r2SCAN meta-GGA gives Rb2CoF4(001) (I4/mmm, no. 139) (13.7 Å thick film) a surface formation energy of 0.16 J/m2.
HSE06 hybrid DFT gives a neutral missing zinc atom (VZn) in BaCaMgZn (F-43m, no. 216) (32-atom simulation cell) a mean density of states in a window of roughly ±0.4 eV centred on EF of 0.748 states/eV per atom.
DFT (PBEsol) predicts that RhAuCu4 (F-43m) has a mean density of states in a window of roughly ±0.4 eV centred on EF of 0.475 states/eV per atom.
r2SCAN+rVV10 predicts that Sc2Co3Ga(10-10) (P63/mmc, no. 194) (4.3 Å thick film) (remark: doubtful: it includes the strain energy of another functional's geometry) has a surface formation energy of 1.98 J/m2.